1. Y3Sc4InN8 (P-4m2): r2SCAN lattice parameter a 4.694 Å, c 9.313 Å
2. KNa2CrO4 (I-42m), (100) facet, 14.4 Å film: r2SCAN conduction band minimum below the vacuum level 3.73 eV
3. BaSrMgTaO6 (F-43m), point defect Zr_Sr, 1 in 4: HSE06 density of states N(E) averaged over approximately E_F ± 0.4 eV 0.403 states/eV per atom
4. RbBS2 (R-3c), (10-10) facet, 7.6 Å film: HISS+SOC (remark: doubtful: it includes the strain energy of another functional's geometry) surface formation energy 0.27 J/m^2
5. Na2TiO3, (001) film, about 8 Å thick, with Li for the outermost Na: HSEsol ionization energy 7.33 eV
6. MgTa2Se3S (Pmn2_1): PET-MAD-S 1.6+D3(BJ) (machine-learned potential) E_f -1.16 eV atom⁻¹
7. InNiF6 (R-3), (10-10) surface, 7.3 Å film: r2SCAN maximum local spin moment 2.080 Bohr magnetons
8. HfNi2As2 (P-3m1), neutral As vacancy, 30-atom cell, from the pure elements: HSE06 (remark: doubtful: it includes the strain energy of another functional's geometry) formation enthalpy 3.83 eV